DFT results

m-HfO2, Lu incorporated on the Hf sublattice (LuHf), charge +1, spin 1, about C1 symmetry, nucleus: Hf with 7 O at 2.05 to 2.19 Å, 3.84 Å from the atom with the most spin by DD-PBE0 on HSE06 geometries (remark: a lower, rearranged state exists; the isotropic part lacks core polarization) -> Hf-177 isotropic HFCC -9.98 MHz, dipolar ¹⁷⁷Hf hyperfine coupling constant T (A∥ = a_iso + 2T) 0.36 MHz